Computed values

[r²SCAN] Zr3Cu in P4/mmm, (001) surface, ending in Zr over Zr and Cu and, on the other side, ending in Zr over Cu: γ_avg = 1.83 J/m^2, mean tensile surface stress τ (in-plane average) = 1.6 N/m
[r²SCAN] Fe5Ir (001) surface in Cmmm, outermost layer Fe2Ir, subsurface 3 Fe and, on the other side, outermost layer 3 Fe, subsurface Fe2Ir: γ_avg = 2.55 J/m^2, mean tensile surface stress τ (in-plane average) = 2.1 N/m
[r2SCAN+rVV10] NaCl-type tin antimonide (111) surface, outermost layer Sb, subsurface Sn and, on the other side, outermost layer Sn, subsurface Sb: γ_avg = 0.70 J/m^2, mean tensile surface stress τ (in-plane average) = 1.4 N/m
[r²SCAN] barium zincate (10-10) surface in P3121, outermost layer O, subsurface BaZn and, on the other side, outermost layer O, subsurface Ba: γ_avg = 0.99 J/m^2, offset of occupied surface levels above the VB edge = 0.43 eV, depth of empty surface states below the conduction band minimum = 0.22 eV, mean tensile surface stress τ (in-plane average) = -0.2 N/m
[r2SCAN+rVV10] HgCdTe2 in Cm, (10-1) surface, ending in HgCdTe2 over HgCdTe2: γ_avg = 0.27 J/m^2, mean tensile surface stress τ (in-plane average) = 0.2 N/m
[r²SCAN] Ba2Al6O11 (001) surface in Pnnm, outermost layer AlO2 (out of AlO4), subsurface Ba4Al2O6 and, on the other side, outermost layer 2 O (out of AlO4), subsurface 2 Al: γ_avg = 1.61 J/m^2, offset of occupied surface levels above the VB edge = 0.86 eV, depth of empty surface states below the conduction band minimum = 1.21 eV, mean tensile surface stress τ (in-plane average) = 0.7 N/m
[r²SCAN] CuGeAsS in R3m, (10-11) surface, ending in As over Ge and, on the other side, ending in Cu over S: γ_avg = 0.92 J/m^2, mean tensile surface stress τ (in-plane average) = 0.3 N/m
[r²SCAN] Gd2Zn6Ge3 in P-62m, (0001) surface, ending in Gd2Zn3 over Zn3Ge3 and, on the other side, ending in Zn3Ge3 over Gd2Zn3: γ_avg = 1.29 J/m^2, mean tensile surface stress τ (in-plane average) = 1.8 N/m
[r²SCAN] Zr3Ti3SiAs2 (11-20) surface in P-62m, outermost layer Ti, subsurface 2 Zr and, on the other side, outermost layer 2 Ti, subsurface SiAs2: γ_avg = 2.01 J/m^2, mean tensile surface stress τ (in-plane average) = 1.3 N/m
[r²SCAN] Cu7Ag (111) surface in Fm-3m, outermost layer 4 Cu, subsurface Cu3Ag and, on the other side, outermost layer Cu3Ag, subsurface 4 Cu: γ_avg = 1.39 J/m^2, mean tensile surface stress τ (in-plane average) = 1.6 N/m
[r²SCAN] ZrAgAl (0001) surface in P-6m2, outermost layer Zr, subsurface AgAl and, on the other side, outermost layer AgAl, subsurface Zr: γ_avg = 1.73 J/m^2, mean tensile surface stress τ (in-plane average) = 0.3 N/m
[r²SCAN] thallium purple bronze TlMo6O17 (10-12) surface, outermost layer O, subsurface O, Tl (out of TlO) and MoO and, on the other side, outermost layer O, subsurface O, O (out of TlO) and MoO: γ_avg = 0.66 J/m^2, mean tensile surface stress τ (in-plane average) = 0.8 N/m
[r²SCAN] YPd2Si2 (101) surface in I4/mmm, outermost layer Y, subsurface Pd and, on the other side, outermost layer Pd, subsurface Si: γ_avg = 1.66 J/m^2, mean tensile surface stress τ (in-plane average) = 0.8 N/m
[r²SCAN] Pt3In7 (100) surface in Im-3m, outermost layer PtIn4, subsurface 2 In and, on the other side, outermost layer Pt4In4, subsurface PtIn4: γ_avg = 1.15 J/m^2, mean tensile surface stress τ (in-plane average) = 0.1 N/m
[r²SCAN] TiMo5Si2 (001) surface in P-4m2, outermost layer Ti, subsurface Mo2Si and, on the other side, outermost layer Mo2Si, subsurface Mo: γ_avg = 2.72 J/m^2, mean tensile surface stress τ (in-plane average) = 2.7 N/m
[r²SCAN] Dy2CuGe6 in Amm2, (001) surface, ending in 2 Ge over Cu and, on the other side, ending in 2 Ge over Dy: γ_avg = 1.33 J/m^2, mean tensile surface stress τ (in-plane average) = 3.3 N/m
[r²SCAN] SrAg2Sn2 (101) surface in I4/mmm, outermost layer Ag, subsurface Sn and, on the other side, outermost layer Sr, subsurface Ag: γ_avg = 0.77 J/m^2, mean tensile surface stress τ (in-plane average) = 0.5 N/m
[r2SCAN+rVV10] Ag2InAlSe4 in I-4, (102) surface, ending in Se over Ag2InAlSe2: γ_avg = 0.55 J/m^2, offset of occupied surface levels above the VB edge = 0.27 eV, mean tensile surface stress τ (in-plane average) = 0.4 N/m
[r²SCAN] U4Tc7Si6 (110) surface in Im-3m, outermost layer 2 Tc, subsurface 2 Si and, on the other side, outermost layer U2TcSi2, subsurface 2 Tc: γ_avg = 2.14 J/m^2, mean tensile surface stress τ (in-plane average) = 1.3 N/m
[r²SCAN] Ca3Pt7Al2 in R-3m, (10-11) surface, ending in Ca over Pt and, on the other side, ending in Pt over Ca: γ_avg = 1.48 J/m^2, mean tensile surface stress τ (in-plane average) = 1.2 N/m
[r²SCAN] MnCo5Al6 in Cmmm, (001) surface, ending in 3 Al over 3 Co and, on the other side, ending in MnCo2 over 3 Al: γ_avg = 2.26 J/m^2, mean tensile surface stress τ (in-plane average) = 1.6 N/m
[r²SCAN] Ca2Zn3Ga4Ge (001) surface in P-4m2, outermost layer Zn, subsurface 2 Ga and, on the other side, outermost layer Ca, subsurface Ga: γ_avg = 1.11 J/m^2, mean tensile surface stress τ (in-plane average) = -0.6 N/m
[r2SCAN+rVV10] Cu2ZnGeTe4 in I-4, (001) surface, ending in half a plane of CuZn over 2 Te: γ_avg = 0.69 J/m^2, mean tensile surface stress τ (in-plane average) = 0.4 N/m
[r2SCAN+rVV10] Ag2HgSnSe2S2 (010) surface in Fmm2, outermost layer Ag2Se2, subsurface HgSnS2 and, on the other side, outermost layer HgSnS2, subsurface Ag2Se2: γ_avg = 0.55 J/m^2, mean tensile surface stress τ (in-plane average) = 0.8 N/m